Computed values

Calculations on NbTi3O8 (space group R-3m) (at 2.5 GPa) with GGA-PBEsol (remark: doubtful: the average over energy may be far from the value at the Fermi level itself, and can even change the other way) yield a DOS within ~0.4 eV of EF of 0.401 states/eV per atom.

With GGA-PBEsol, we obtain for Ru2Si (space group Pnma) a DOS within ~0.4 eV of EF of 0.773 states/eV per atom.

With r2SCAN meta-GGA, we obtain for WTiV2O8 (space group Pm) a DOS within ~0.4 eV of EF of 0.291 states/eV per atom, a spin polarization near the Fermi level of 79.60 % and a largest local magnetic moment (spin contribution) of 1.644 Bohr magnetons.

Calculations on Ti4Nb4Si5Ge3 (space group Pm) with GGA-PBEsol yield a DOS within ~0.4 eV of EF of 0.551 states/eV per atom.

Calculations on Cd3Sn2CuO6 (space group P4mm) with r2SCAN meta-GGA yield a DOS within ~0.4 eV of EF of 0.177 states/eV per atom.

Calculations on LiAg3Ir2O6 (space group C2/m) (-3% uniaxial strain along [010], other dimensions held) with GGA-PBE yield a DOS within ~0.4 eV of EF of 0.485 states/eV per atom, a spin polarization near the Fermi level of -41.15 %, a largest local magnetic moment (spin contribution) of 0.627 Bohr magnetons, a strain energy Es of 5.111 meV per atom and an applied uniaxial stress (σ > 0 for tension) of -3.685 GPa.

Calculations on HfTi4V2N7 (space group R3m) (-2.25% biaxial strain in the (0001) plane) with GGA-PBEsol yield a DOS within ~0.4 eV of EF of 0.472 states/eV per atom, a strain energy Es of 16.26 meV per atom and an average in-plane stress (tensile positive) of -12.76 GPa.

With r2SCAN meta-GGA, we obtain for HfTiMo2S8 (space group C2/m) a DOS within ~0.4 eV of EF of 0.528 states/eV per atom.

Calculations on TiNbSi4 (space group P21/m) with rSCAN yield a DOS within ~0.4 eV of EF of 0.402 states/eV per atom.

With GGA-PBE, we obtain for MoReSn2S8 (space group Pmm2) a DOS within ~0.4 eV of EF of 0.327 states/eV per atom.

With GGA-PBEsol, we obtain for TiVO4 (space group Pnc2) (-1.2% biaxial strain in the (100) plane) a DOS within ~0.4 eV of EF of 0.424 states/eV per atom, a spin polarization near the Fermi level of 90.79 %, a largest local magnetic moment (spin contribution) of 0.936 Bohr magnetons, a strain energy Es of 3.753 meV per atom and an average in-plane stress (tensile positive) of -4.794 GPa.

With DFT-LDA, we obtain for ordered Ta3.5Nb0.5CN (space group Pm) (-2.4% biaxial strain in the (010) plane) a DOS within ~0.4 eV of EF of 0.359 states/eV per atom.